Simulation summary

Q: What does LDA give for tetragonal (P42/nmc) Hf0.5Zr0.5O2 doped with Sr on 3.12% of the cation sites, with compensating vacancies on 1.56% and uncompensated vacancies on 1.56% of the O sites (stress-free, one quasi-random Zr16Hf15SrO62 cell) (remark: not checked against measurements; the tetragonal cell is distorted, and is tetragonal only on average)?
A: The average high-frequency dielectric constant ε∞ is 5.65.

Q: What does HSE06 give for monoclinic P21/c Hf0.75Zr0.25O2 doped with 6.25% Ge on the cation sites (stress-free, one quasi-random Hf23Zr7Ge2O64 cell) (remark: not checked against measurements)?
A: The average high-frequency dielectric constant ε∞ is 4.31.

Q: What does LDA give for P21/c ZrO2 co-doped with 3.12% Al on the cation sublattice and 1.56% Cl on the anion sublattice (stress-free, one quasi-random Zr31AlO63Cl cell) (remark: not checked against measurements)?
A: The average high-frequency dielectric constant ε∞ is 5.26.

Q: What does HSE06 give for monoclinic (P21/c) Hf0.5Zr0.5O2 with Se on 1.56% of the anion sites (stress-free, one quasi-random Hf16Zr16O63Se cell) (remark: not checked against measurements)?
A: The average high-frequency dielectric constant ε∞ is 4.53.